Simulation summary

Within MACE-MPA-0 (machine-learned potential), a (110) slab of diamond cubic Si (3.9 Å thick hydrogen-passivated film) is found to have a γ (relative to bulk and molecular H2) of -0.018 J m-2.

Within PET-OMAD-S (machine-learned potential), the (11-20) surface of hexagonal-diamond Ge [P63/mmc] (8.0 Å film, hydrogen-capped) is found to have a γ (relative to bulk and molecular H2) of 0.327 J m-2.

A (110) slab of zinc-blende GeSi (9.9 Å thick hydrogen-passivated film) was studied in r2SCAN, where its γ (relative to bulk and molecular H2) equals 0.251 J m-2.

Within PET-OMat-S (machine-learned potential), the (110) surface of 3C-SiC [F-43m] (15.4 Å film, hydrogen-capped) is found to have a γ (relative to bulk and molecular H2) of -0.186 J m-2.